Computed values

the reaction SiN* → N* + Si* on Al-terminated Al3Ti(110) by RPBE//rev-vdW-DF2 (remark: not checked against measurements) → reaction energy with each species adsorbed separately -0.03 eV
OH adsorbed on Mo(111), in-plane cell area 1.2 nm² by rev-vdW-DF2 → mean formation energy per adsorbate at 0.8 per nm², against H₂O(g) and H₂(g) -1.27 eV, mean formation energy per adsorbate at 3.3 per nm², against H₂O(g) and H₂(g) -1.41 eV, mean formation energy per adsorbate at 5.8 per nm², against H₂O(g) and H₂(g) -1.38 eV, mean formation energy per adsorbate at 7.5 per nm², against H₂O(g) and H₂(g) -1.39 eV, mean formation energy per adsorbate at 9.2 per nm², against H₂O(g) and H₂(g) -1.33 eV, mean formation energy per adsorbate at 11.6 per nm², against H₂O(g) and H₂(g) -1.18 eV
α-cristobalite SiO₂(101) surface with 4.9 single silanol groups per nm², Zr atom (in Cl3H2HfO3Zr; bonded to 2 O and 3 Cl) of the adsorbed product of the step Hf-O-H* + ZrCl4 → Hf-O-ZrCl3* + HCl (earlier: HfCl4 binds at O-H and loses Cl as HCl, then H2O replaces the grafted group's Cl with OH, releasing HCl (three times)), at a coverage of 0.61/nm² by PBEsol ΔSCF on r2SCAN+rVV10 geometries (remark: its lab check passed, but had no case like this; its calibration, in a metal, may not carry over; the product may have lower forms; less sure for a transition metal in a compound) → Zr 3d5/2 core-level binding energy (CLBE, from the surface's pre-adsorption vacuum level, aligned to one measured peak) 187.80 eV
amorphous TiO₂ with 4.1 OH/nm², reaction O-H* + TiCl4 → O-TiCl3* + HCl, A = 1.46 nm² per cell by rev-vdW-DF2//r2SCAN+rVV10 (remark: r2SCAN+rVV10 missed its lab check on barriers; a higher saddle may lie on the way; one patch of a glass that a learned potential made; the adsorbed molecule has a nearly broken bond) → reaction barrier from the adsorbed state 0.42 eV
zinc-blende-type GaN alloyed with Zr, with cation-site fractions of 6.25% Zr and 2.08% compensating vacancies, zero stress, one Ga₄₄Zr₃N₄₈ special quasirandom structure (SQS) by LDA (remark: not checked against measurements) → relative energy with respect to the wurtzite phase 19.8 meV per formula unit
ScCl3 (R-3) by RPBE//rev-vdW-DF2 (remark: not checked against measurements; has imaginary modes) → harmonic formation enthalpy at 298 K relative to solid Sc and gaseous Cl₂ at 1 bar -2.052 eV atom⁻¹
rutile SnO₂, O vacancy paired with the Sn vacancy, charge -1, spin 1/2, about C1 symmetry, nucleus: Sn with 6 O at 2.02 to 2.08 Å, 2.07 Å from the atom with the most spin by DD-PBE0 on HSE06 geometries → Voronoi spin population of the atom -0.006 electrons
the gas-phase reaction MoCl5 + Si(OH)(NH2)3 → Mo(OSi(NH2)3)Cl4 + HCl, second reactant: a molecular model of a silanol on nitride; surface modeled: silicon nitride by transition-state theory with Eckart tunneling on PBE0-D3(BJ)//ωB97X-D3(BJ) (remark: not checked against measurements; overstated, as the saddle lies below the reactants) → log10 k_HPL at 100 °C (k in cm³/molecule/s) -13.4, log10 k_HPL at 200 °C (k in cm³/molecule/s) -13.9, log10 k_HPL at 300 °C (k in cm³/molecule/s) -14.2, log10 k_HPL at 400 °C (k in cm³/molecule/s) -14.4
gas-phase dissociative ionization e⁻ + Hf(SMe)4 → Hf(SMe)3⁺ (rearranged) + SMe + 2 e⁻ by B2GP-PLYP-D3(BJ)//ωB97X-D3(BJ) (remark: not checked against measurements) → thermochemical reaction threshold ΔE(0 K) 10.24 eV
freestanding (1̄11)-oriented monoclinic HfO₂ (P21/c) thin film with a thickness of 6 cation layers, 2 substitutional Al (surface-layer Hf site) and 1 V_O per 44 Å² supercell, clean slab by one-shot HSE06 on r2SCAN+rVV10 orbitals and geometries (remark: not checked against measurements) → dopant solution energy with corundum Al2O3 and monoclinic HfO₂ as reservoirs 0.815 eV per Al
the gas-phase ion-pair formation e⁻ + HfCl2(OMe) → HfCl(OMe)⁺ + Cl⁻ + e⁻ by CCSD(T)//ωB97X-D3(BJ) (remark: not checked against measurements) → thermochemical reaction threshold ΔE(0 K) 8.46 eV
surface step WOF₄* + Si* ⟶ WOF₃* + SiF* on tetragonal WSi₂(112) terminated by Si by r2SCAN+rVV10//rev-vdW-DF2 (remark: the same calculation in rev-vdW-DF2 missed its lab check) → activation barrier from reactants adsorbed at infinite separation 0.46 eV
interstitially incorporated O₂ molecule in amorphous-phase In₂O₃, site bordering a void, geometry at charge 0: spin-triplet O₂, one O without metal bonds, the other with d(O–In) = 2.62 Å by r²SCAN (remark: a learned potential made the glass; not checked against measurements, and a related check on crystals missed; one site in one model; in a larger cell the conduction band may take its electrons) → U_eff -0.36 eV
the gas-phase dissociative electron attachment e⁻ + SiMe2(NHMe) → SiMe2⁻ + NHMe by B2GP-PLYP-D3(BJ)//ωB97X-D3(BJ) (remark: not checked against measurements) → thermochemical reaction threshold ΔE(0 K) 2.79 eV
rebonded SB-stepped Si(001)-2×1 surface (otherwise bare), reaction H* + H* → H2(g) (recombinative desorption) at two neighbouring rebonded atoms at a step's foot (Si-H and Ge-H), A = 4.73 nm² per surface cell by rev-vdW-DF2//r2SCAN+rVV10 (remark: r2SCAN+rVV10 missed its lab check on barriers; a structure isn't fully relaxed; the steps were kept buckled, though a level form with spins is lower in some methods) → energy barrier 1.58 eV, ΔE‡_rev (adsorbed products) 0.21 eV
Zn/Zr co-substituted wurtzite GaN with cation-site fractions of 16.7% Zn and 16.7% Zr, zero stress, one Ga₃₂Zn₈Zr₈N₄₈ special quasirandom structure (SQS) by r2SCAN+rVV10 → density 5.969 g cm⁻³, effective polar phonon frequency normal to the c axis 516 cm^-1, effective polar optical phonon frequency parallel to the c axis 423 cm^-1
t-Hf₀.₅Zr₀.₅O₂ (P42/nmc) with 3.12% N on the anion sites and 1.56% compensating O vacancies (per O site), epitaxially strained to the (001) plane of the polar phase at 0% biaxial strain, in its own lowest-energy orientation, single Hf₁₆Zr₁₆O₆₁N₂ SQS by HSE06 on r2SCAN+rVV10 geometries (remark: not checked against measurements; the tetragonal cell is distorted, and is tetragonal only on average) → calculated Eg (counting any defect levels) 5.18 eV
bare tungsten(110), reaction Hf(NMe2)4 → C8H23HfN4* + H* (by C-H scission; Hf(NMe2)4 = tetrakis(dimethylamido)hafnium) at a full inhibitor layer of p-toluidine (bound by toluidine → C7H8N* + ½ H2; 2.0 per nm²), 10 Pa gas pressure, 1.48 nm² cell by transition-state theory on r2SCAN+rVV10 (remark: not checked against measurements; an unconfirmed saddle; assumes that the H is carried off; the inhibitors move aside, over an unknown barrier; with estimated vibrations) → log₁₀ of the net reaction rate per surface site (s⁻¹) at 150 °C, side reactions ignored -15.1, log₁₀ of the net reaction rate per surface site (s⁻¹) at 250 °C, side reactions ignored -13.5, log₁₀ of the net reaction rate per surface site (s⁻¹) at 350 °C, side reactions ignored -12.4
p(2×2)-reconstructed Si(100) slab (initially adsorbate-free, tilted dimers) with Br added at a surface density of 6.8 nm⁻², recoil ejection of Br from the surface, one trajectory with 4.868 eV imparted along the outward normal to the topmost atom, Br, held to the surface by 1 Br-Si bond, 1.18 nm² surface cell at 0 K by r2SCAN molecular dynamics → potential energy gained by the system at time 16.15 fs 0.81 eV, potential energy gained by the system at time 34.85 fs 1.81 eV, potential energy gained by the system at time 53.53 fs 2.69 eV, potential energy gained by the system at time 81.35 fs 3.60 eV, potential energy gained by the system at time 121.1 fs 3.84 eV
As₂Se₃ (C2/m, No. 12), Mo-for-As substitution, 4i Wyckoff site, 6 Se neighbours, mean distance 2.68 Å by r2SCAN+rVV10 (remark: the spin is unsure) → number of unpaired electrons in the +1 charge state 2, number of unpaired electrons in the 0 charge state 3, number of unpaired electrons in the -3 charge state 0.0, number of unpaired electrons in the -4 charge state 1
Cl-covered Si(001)-2×1, strained by +3.0% in its plane, reaction Sn (second layer) + Si (top layer) → Sn (top layer) + Si (second layer) (direct exchange between the top two layers; the two bonded atoms swap places directly, with no adatom or vacancy to help), 2.51 nm² cell by rev-vdW-DF2//r2SCAN+rVV10 (remark: not checked against measurements) → energy barrier 3.02 eV, barrier for the reverse reaction 2.94 eV
cubic AlAs, Cu at an interstitial site, charge state +1 by GGA-PBEsol → Cu-As bond length (4 nearest As atoms) 2.50 Å, radial force constant kr between Cu and each of its 4 nearest As neighbours 2.3 eV/Å², Cu-Al bond length (6 nearest Al atoms) 2.88 Å, radial force constant kr between Cu and each of its 6 nearest Al neighbours 0.6 eV/Å²
(1̄11)-oriented monoclinic ZrO₂ after surface hydroxylation (4.5 × 10¹⁴ OH/cm² in bridging sites), surface Zr atom (bonded to 6 O, and to F of the adsorbate; 1.7 Å below the adsorbate-free surface's top heavy atom; one of 3 alike) beside reacted NF3 (split into NO (with O from the slab, with no bond to the surface) and 3 × F (on Zr)), at a coverage of 0.75/nm² by r2SCAN ΔSCF on r2SCAN+rVV10 geometries (remark: its lab check passed, but had no case like this; its calibration, in a metal, may not carry over; other products may be lower; less sure for a transition metal in a compound) → Zr 3d5/2 core-level binding energy (CLBE, from the surface's pre-adsorption vacuum level, aligned to one measured peak) 186.36 eV
amorphous InGaZnO_x (In/Ga/Zn molar ratio 5/1/6), O atom (bonded to 1 In and 3 Zn; 3.11 Å from the defect) at an O vacancy (charge +2; the missing O was bonded to 4 In; nearest metals In at 1.7 Å, In at 2.1 Å, In at 2.3 Å, In at 2.5 Å and Zn at 3.2 Å) by LAK on r2SCAN geometries (remark: such values missed their lab check; a learned potential made the glass; includes a lasting rearrangement of the glass) → C_Q(¹⁷O) 3.55 MHz